First-principles data

| formula | symmetry | system | functional | remark | result |
|---|---|---|---|---|---|
| Co2NiCu5 | Pmm2, #25 | V_Cu^{0} (site 1 of 5), 32-atom supercell | BEEF-vdW | - | average DOS within approximately ±0.4 eV of the Fermi level 0.763 states/eV per atom; spin polarization near the Fermi level -41.86 %; net μ_spin per cell 13.03 μ_B; largest atomic spin magnetic moment 1.653 μ_B |
| BaTa5O8 | P4/m | - | HSE06 hybrid DFT | - | average DOS within approximately ±0.4 eV of the Fermi level 0.121 states/eV per atom |
| CoCu | R-3m, #166 | Au_Cu (next to 3 Co and 9 Cu), x_Au = 25% | r2SCAN+rVV10 | - | average DOS within approximately ±0.4 eV of the Fermi level 0.597 states/eV per atom; spin polarization near the Fermi level -54.96 %; net μ_spin per cell 7.426 μ_B; largest atomic spin magnetic moment 1.994 μ_B |
| ScHf3Al8 | P3m1, #156 | V_Hf^{0} (next to 12 Al, 1 Hf and 3 Sc), 36-atom supercell | MS-PBEl | - | average DOS within approximately ±0.4 eV of the Fermi level 0.387 states/eV per atom |
| Zr5TiZn6 | Cmmm | neutral Zn vacancy (next to 1 Ti, 6 Zn and 7 Zr), 36-atom cell | BEEF-vdW | - | average DOS within approximately ±0.4 eV of the Fermi level 0.694 states/eV per atom |
| Ba2CaScTi2O9 | P-3m1, #164 | - | r2SCAN meta-GGA | doubtful | average DOS within approximately ±0.4 eV of the Fermi level 0.480 states/eV per atom |
| W4C3 | I4/mmm, #139 | N_C (site 2 of 2), site fraction 1/15 | HSE06 hybrid DFT | - | average DOS within approximately ±0.4 eV of the Fermi level 0.298 states/eV per atom |
| NbAu3 | P4/mmm | - | r2SCAN-L | - | average DOS within approximately ±0.4 eV of the Fermi level 0.546 states/eV per atom |
| SrLaRh2N2 | P-4m2, #115 | N_i^{0}, 24-atom supercell | DFT (PBEsol) | - | average DOS within approximately ±0.4 eV of the Fermi level 0.459 states/eV per atom |
| La2ScPd4Sb3 | P-4m2 | Ag substituting for Pd (site 2 of 3), 6.25% Ag | DFT (PBEsol) | - | average DOS within approximately ±0.4 eV of the Fermi level 0.512 states/eV per atom |
| VCr2Mn3 | P4/mmm | neutral Mn vacancy (next to 4 Cr and 4 V), 24-atom cell | SG4 | - | average DOS within approximately ±0.4 eV of the Fermi level 1.238 states/eV per atom |
| TaW2CrN4 | P1, #1 | - | mBEEF | - | average DOS within approximately ±0.4 eV of the Fermi level 0.331 states/eV per atom; largest atomic spin magnetic moment 2.594 μ_B |
| Sr2Al3Sn | R-3m, #166 | Na_Sr, site fraction 1/8 | r2SCAN+D3(BJ) | - | average DOS within approximately ±0.4 eV of the Fermi level 0.393 states/eV per atom |
| V2Mo2Ge3Si5 | Amm2, #38 | - | HSE03 | - | average DOS within approximately ±0.4 eV of the Fermi level 0.310 states/eV per atom |
| HfTiZr4Ga4 | P4/m, #83 | - | DFT (PBEsol) | - | average DOS within approximately ±0.4 eV of the Fermi level 1.025 states/eV per atom; spin polarization near the Fermi level -0.80 %; VRH shear modulus G 76.62 GPa; aggregate Young's modulus Y (VRH) 190.7 GPa; highest zone-center phonon frequency of the computed cell 268.5 cm^-1; largest atomic spin magnetic moment 0.658 μ_B |
| YB4 | P4/mbm, #127 | P_B (site 1 of 3), site fraction 1/32 | HSE06 hybrid DFT | - | average DOS within approximately ±0.4 eV of the Fermi level 0.108 states/eV per atom |
| FePtPd2Ni12 | Pmm2, #25 | V_Ni^{0} (site 5 of 8), 32-atom supercell | r2SCAN+rVV10 | - | average DOS within approximately ±0.4 eV of the Fermi level 1.119 states/eV per atom; spin polarization near the Fermi level -73.33 %; largest atomic spin magnetic moment 3.244 μ_B |
| Y7Ga3N2 | P2/m, #10 | In_Ga (12-fold site), site fraction 1/6 | HISS | - | average DOS within approximately ±0.4 eV of the Fermi level 0.284 states/eV per atom |
| Sc2Ru3Ni | R-3m, #166 | - | r2SCAN meta-GGA | - | average DOS within approximately ±0.4 eV of the Fermi level 0.778 states/eV per atom |
| Hf4S5Te3 | Pm | Sb substituting for Te (site 3 of 3), 1 in 6 | SCAN+rVV10 | - | average DOS within approximately ±0.4 eV of the Fermi level 0.160 states/eV per atom |
| Ta3Nb5N8 | P3m1, #156 | - | DFT (PBEsol) | - | average DOS within approximately ±0.4 eV of the Fermi level 0.130 states/eV per atom |
| Sc4Rh2PtGa | R-3m | Zn substituting for Ga, 1 in 4 | r2SCAN+SOC | - | average DOS within approximately ±0.4 eV of the Fermi level 0.497 states/eV per atom |
| D024 TiPd3 | P63/mmc, #194 | Mo_Ti (site 2 of 2), site fraction 1/12 | HSE06 hybrid DFT | doubtful: a missing or small moment may come from starting with too little spin, or none | average DOS within approximately ±0.4 eV of the Fermi level 0.405 states/eV per atom |
| Y3TaPt12 | P4/mmm | neutral Pt-on-Y antisite (site 2 of 2), 32-atom cell | DFT-LDA | - | average DOS within approximately ±0.4 eV of the Fermi level 0.644 states/eV per atom |